First-principles data

* ZnO (zinc oxide), nitrogen–vacancy complex (N_O–V_Zn), charge -2, spin 1/2, about Cs symmetry, nucleus: Zn with 1 N at 1.90 Å and 3 O at 1.98 to 2.03 Å, 1.9 Å from the atom with the most spin, mean of 2 alike: PBEsol on HSE06 geometries (remark: the isotropic part lacks core polarization) isotropic ⁶⁷Zn hyperfine coupling a -29.0 MHz, axial ⁶⁷Zn hyperfine coupling b (A∥ = a + 2b) -3.24 MHz
* InGaZnO4 (IGZO) [P2/m, no. 10], vacancy–hydrogen complex (V_Ga–H_i), Ga and Zn ordered in rows, charge -1, spin 1/2, about C1 symmetry, nucleus: Zn with 4 O at 1.91 to 2.00 Å, 2.3 Å from the atom with the most spin: PBEsol on HSE06 geometries (remark: this charge is never the stable one; the isotropic part lacks core polarization) isotropic ⁶⁷Zn hyperfine coupling a -21.1 MHz, axial ⁶⁷Zn hyperfine coupling b (A∥ = a + 2b) 6.24 MHz